## rock-salt LaAs (Fm-3m), -0.5% biaxial strain in the (110) plane
PET-MAD-S 1.6 (machine-learned potential) results
energy relative to the unstrained cell: 0.637 meV/atom
mean in-plane stress, positive in tension: -0.687 GPa

## Ti-Al-Nb-Ru compound TiAlNb$_5$Ru$_7$ (Amm2, no. 38), +2% uniaxial deformation along [010]
DFT-PBE results
energy relative to the unstrained cell: 4.424 meV/atom
uniaxial stress, positive in tension: 4.227 GPa

## lead oxide (Pb$_6$O) (P$\bar{3}$1c, no. 163), ε$_{biax}$ = -1% in the (0001) plane
DFT-PBE results
remark: doubtful
energy relative to the unstrained cell: 0.403 meV/atom

## HgCdAsBr (R3m, no. 160), -1.2% uniaxial deformation along [0001]
PET-OMat-S+D3(BJ) (machine-learned potential) results
energy relative to the unstrained cell: 0.562 meV/atom
uniaxial stress, positive in tension: -0.490 GPa

## lanthanum iridium germanide (LaIrGe$_3$) (I4mm, no. 107), ε$_{biax}$ = +2% in the (001) plane
MACE-MPA-0 (machine-learned potential) results
energy relative to the unstrained cell: 9.685 meV/atom
mean in-plane stress, positive in tension: 3.695 GPa

## Fe5Ni (Cmmm), -0.75% biaxial strain in the (001) plane
EAM (force field) results
energy relative to the unstrained cell: 1.524 meV/atom
mean in-plane stress, positive in tension: -2.907 GPa

## HgCdSTe (P3m1, no. 156), ε$_{biax}$ = +2% in the (0001) plane
DFT-PBEsol results
energy relative to the unstrained cell: 5.204 meV/atom
mean in-plane stress, positive in tension: 1.455 GPa

## niobium tungsten molybdenum carbide (NbW$_4$MoC$_6$) (P$\bar{6}$m2, no. 187), ε$_{biax}$ = -2% in the (0001) plane
PET-MAD-S 1.6 (machine-learned potential) results
energy relative to the unstrained cell: 17.71 meV/atom
mean in-plane stress, positive in tension: -13.45 GPa

## GaAlB2N4 (Cm), -3% biaxial strain in the (100) plane
MACE-MPA-0 (machine-learned potential) results
energy relative to the unstrained cell: 24.38 meV/atom
mean in-plane stress, positive in tension: -16.20 GPa

## GeSn$_2$N$_4$ (P2$_1$/m, no. 11), +1.5% uniaxial deformation along [001]
DFT-PBEsol results
energy relative to the unstrained cell: 1.194 meV/atom
uniaxial stress, positive in tension: 1.753 GPa

## scandium aluminum nitride (Sc$_3$Al$_2$N$_5$) (R$\bar{3}$m, no. 166), ε$_{biax}$ = -1% in the (11$\bar{2}$0) plane
SevenNet-0 (machine-learned potential) results
energy relative to the unstrained cell: 2.814 meV/atom
mean in-plane stress, positive in tension: -4.468 GPa

## aluminum tantalum niobium oxide (Al$_2$TaNbO$_8$) (Cm, no. 8), +3% uniaxial deformation along [100]
DFT-PBEsol results
energy relative to the unstrained cell: 5.507 meV/atom
uniaxial stress, positive in tension: 4.991 GPa